When Ba3BO3As (space group P6_3/mmc) is calculated with DFT-r2SCAN, the bulk modulus is 49 GPa.